First-principles data

When a (0001)-oriented surface of hexagonal Ba3 Ga1 N3 (space group No. 176) (slab thickness = 11.4 Å) is calculated with PBE0@PBE, the IP is 3.88 eV.
When a neutral sulfur antisite on the selenium site (site 3 of 5) in trigonal Cd6 S1 Se5 (space group No. 156) (36 atoms/cell) is calculated with PBE+D3, the theoretical largest eigenvalue gap in the neighborhood of the Fermi level is 0.830 eV and the theoretical energy gap between occupied and unoccupied states is 0.830 eV.
When Ga2AlP2As (space group P3m1) is calculated with r²SCAN, the lattice parameter a is 3.910 Å, the lattice parameter c is 9.582 Å, the theoretical density is 3.970 g/cm^3, the mean nearest-neighbour distance is 2.377 Å and the min. internuclear distance is 2.357 Å.
We ran WC on orthorhombic Co2 Ni1 Si6 (space group No. 71) and found that its density of states N(E) averaged over approximately E_F ± 0.2 eV is 0.209 states/eV per atom.
When a (110)-oriented surface of orthorhombic Si6 V1 W2 (space group No. 71) (slab thickness = 8.8 Å) is calculated with r²SCAN, the WF is 5.07 eV.
When substitutional nickel on the platinum site in orthorhombic diplatinum silicide (Pt2Si) (space group No. 69) (+1.2% biaxial strain in the (110) plane, 1/16 doping) is calculated with PBEsol, the lattice parameter a is 5.485 Å, the cell parameter along the b axis is 5.622 Å, the lattice parameter c is 6.022 Å, the average of the 10 shortest interatomic distances from the doping site is 2.668 Å and the relative change in volume per atom is -0.628 %.
We ran PBEsol on the (111) surface of Cs2HfCl6 (space group Fm-3m) (17.8 Å film) and found that its mean nearest-neighbour distance is 2.704 Å, its height difference between the highest and lowest nuclei in the film is 14.84 Å and its min. internuclear distance is 2.436 Å.
When a neutral Sn vacancy (next to 4 Al, 1 Ga and 4 Mn) in Mn2GaAlSn2 (space group P4mm) (24-atom cell, from the pure elements) is calculated with PBEsol, the defect formation energy is 2.08 eV.
When a (10-10)-oriented surface of trigonal Ga1 In1 O6 Sc2 (space group No. 164) (slab thickness = 8.7 Å) is calculated with rSCAN (remark: doubtful: it includes the strain energy of another functional's geometry), the γ_surf is 1.01 J m-2.
When trigonal Pt3 Se8 V1 (space group No. 164) is calculated with PBE+D3(BJ), the E_f is -0.40 eV atom⁻¹.
We ran PBEsol on monoclinic Ag2 Br1 Cl2 Cs1 (space group No. 11) and found that its E_f is -0.97 eV atom⁻¹.
When a (10-10)-oriented surface of δ-AuSn (slab thickness = 3.8 Å) is calculated with PBE, the density of states N(E) averaged over approximately E_F ± 0.2 eV is 0.663 states/eV per atom.
We ran PBEsol on a (100)-oriented surface of tetragonal Hf2 K1 La1 O6 (space group No. 121) (slab thickness = 5.7 Å) and found that its IP is 5.29 eV.
When a (11-20)-oriented surface of hexagonal Al1 Nb2 (space group No. 194) (slab thickness = 9.3 Å) is calculated with PBE (remark: doubtful: it includes the strain energy of another functional's geometry), the γ_surf is 2.06 J m-2.
When B1 zirconium mononitride is calculated with PBEsol, the E_f is -1.96 eV atom⁻¹. Experimentally, it has a formation enthalpy of -365.3 kJ/mol, or -1.8928 eV/atom (298.15 K).
When substitutional zinc on the cadmium site (site 1 of 6) in monoclinic Cd6 S5 Se1 (space group No. 8) (1 out of 18) is calculated with r²SCAN, the lattice parameter a is 15.38 Å, the cell parameter along the b axis is 4.181 Å, the lattice parameter c is 9.928 Å, the average of the 4 shortest interatomic distances from the doping site is 2.408 Å and the relative change in volume per atom is -1.369 %.